With r2SCAN+rVV10, we obtain for Fm-3m LaS(100) on Fm-3m MgO(100) a shortest distance across of 2.93 Å and an interface dipole of 0.531 eV.
With r2SCAN+rVV10, we obtain for hexagonal Hf (0001)/tetragonal CdZnTe2 (100) [zincblende (110)] a shortest distance across of 2.69 Å and an interface dipole of 0.409 eV.
Calculations on SiC (110) (F-43m)/rhombohedral B6As (10-11) with r2SCAN+rVV10 yield a shortest distance across of 1.69 Å and an interface dipole of -0.509 eV.
With r2SCAN+rVV10, we obtain for tetragonal MoSi2 (101)/hexagonal MoSe2 (0001), lattice match 2 a shortest distance across of 2.49 Å and an interface dipole of 0.388 eV.
Calculations on cubic C (110)/cubic CsBr (110) with r2SCAN+rVV10 yield a shortest distance across of 3.28 Å.
With r2SCAN+rVV10, we obtain for Fm-3m TiC(100) on P-62m CaAgP(10-10) a shortest distance across of 1.85 Å and an interface dipole of 0.891 eV.
With r2SCAN+rVV10, we obtain for ζ-Fe2N-type W2C (010)/4H SiC (10-10) a shortest distance across of 1.86 Å and an interface dipole of -0.359 eV.
With r2SCAN+rVV10, we obtain for monoclinic Pd7Se2 (10-1)/olivine-type BeAl2O4 (101) a shortest distance across of 2.04 Å and an interface dipole of 0.579 eV.